First-principles data

At the DFT-r2SCAN level, BiGa4PSb2 in Pmm2 shows a volumetric mass density of 5.828 g/cc, an average nearest-neighbour interatomic distance of 2.525 angstrom, a lattice constant a of 4.248 angstrom, a b of 8.531 angstrom, a unit cell dimension c of 5.995 angstrom and an average Bi-site bond length (4 nearest neighbors) of 2.726 angstrom.